{"compound": "cadmium fluoride", "system": "nanosheet", "method": "hybrid DFT (HSE06)", "electron affinity [eV]": 4.4}
{"compound": "Sn2NBr", "system": "nanosheet, uniaxially strained in-plane by +1.6%, normal to a shortest lattice vector", "method": "DFT-PBE", "electron affinity [eV]": 4.7}
{"compound": "Zr2As2ClBr", "system": "nanosheet", "method": "DFT (r2SCAN)", "remark": "doubtful", "electron affinity [eV]": 3.8}
{"compound": "titanium disulfide", "system": "nanosheet", "method": "HSEsol", "electron affinity [eV]": 5.5}
{"compound": "BiSb3Te6", "system": "nanosheet", "method": "revPBE", "electron affinity [eV]": 4.1}
{"compound": "WSeTe", "system": "nanosheet, isotropic in-plane strain of +2.4%", "method": "r2SCAN+rVV10", "electron affinity [eV]": 4.0}
{"compound": "indium monosulfide", "system": "nanosheet", "method": "DFT-PBEsol", "electron affinity [eV]": 4.5}
{"compound": "gallium telluride", "system": "nanosheet, uniaxially strained in-plane by +1.5%, normal to a shortest lattice vector", "method": "DFT-PBE", "electron affinity [eV]": 3.9}
{"compound": "SnPtSe4", "system": "nanosheet", "method": "rev-vdW-DF2", "electron affinity [eV]": 4.8}
{"compound": "CaZnCl4", "system": "sheet", "method": "DFT-PBE", "electron affinity [eV]": 3.8}
{"compound": "Sb2S3", "system": "sheet", "method": "PBE+D4", "electron affinity [eV]": 4.5}
{"compound": "Mo3S4Se2", "system": "sheet, -0.5% biaxial strain in its plane", "method": "HSE06@PBE", "remark": "doubtful", "electron affinity [eV]": 3.8}
{"compound": "W2MoTe2SSe3", "system": "nanosheet, isotropic in-plane strain of +1.5%", "method": "DFT-PBE", "remark": "doubtful", "electron affinity [eV]": 3.8}
{"compound": "cadmium iodide", "system": "nanosheet", "method": "DFT (r2SCAN)", "electron affinity [eV]": 3.8}
{"compound": "FeGaO2Br2", "system": "nanosheet", "method": "PBE+U", "remark": "doubtful", "electron affinity [eV]": 4.8}
{"compound": "BiScS3", "system": "sheet", "method": "DFT (LDA)", "electron affinity [eV]": 4.7}
{"compound": "germanium monoxide", "system": "nanosheet", "method": "DFT-PBEsol", "electron affinity [eV]": 3.5}
{"compound": "BiInSb2Te6", "system": "nanosheet, isotropic in-plane strain of +1.2%", "method": "DFT-PBEsol", "remark": "doubtful", "electron affinity [eV]": 4.7}
{"compound": "WSSe", "system": "nanosheet, isotropic in-plane strain of +1.5%", "method": "DFT-PBE", "remark": "doubtful", "electron affinity [eV]": 4.3}
{"compound": "ordered ZrS1.25Se0.75", "system": "nanosheet, isotropic in-plane strain of +3.2%", "method": "HSE06@PBE", "electron affinity [eV]": 4.6}
{"compound": "TiSSe", "system": "nanosheet, lattice fixed to that of SnSSe", "method": "DFT (LDA)", "remark": "doubtful", "electron affinity [eV]": 5.7}
{"compound": "ordered W0.5Mo0.5Se2", "system": "nanosheet, isotropic in-plane strain of +2%", "method": "revTPSS", "electron affinity [eV]": 4.1}
{"compound": "SnSb2Se2Te2", "system": "nanosheet, uniaxial Δa/a0 = +1.6%, with a the shortest lattice vector", "method": "HSE06@PBE", "remark": "doubtful", "electron affinity [eV]": 4.3}
{"compound": "arsenic triselenide", "system": "nanosheet", "method": "HSE06@PBE", "electron affinity [eV]": 3.5}